rhombohedral Ni4 Ti3 (R-3), substitutional zirconium impurity at the nickel site (8-fold site), x_Zr = 12.5% / LDA / N(E) within ~0.4 eV of E_F: 1.085 states/eV per atom
monoclinic Ge4 La3 Pt2 (C2/m), substitutional lutetium impurity at the lanthanum site (site 2 of 2), x_Lu = 16.7% / HSE06 / N(E) within ~0.4 eV of E_F: 0.376 states/eV per atom